DFT results

DD-PBE0 predicts that amorphous InGaZnO4 with one added water molecule (intact or forming two hydroxyl groups) (at a site beside a void where it rests at charge 0 as two hydroxyls, with O bonded to Zn at 2.09 Å, In at 2.16 Å, In at 2.56 Å, and O bonded to In at 2.16 Å, In at 2.18 Å) (remark: a learned potential made the glass; not checked against measurements, and a related check on crystals missed; one site in one model) has a dissociation energy ΔE_diss (intact molecule → two hydroxyls) of -0.18 eV.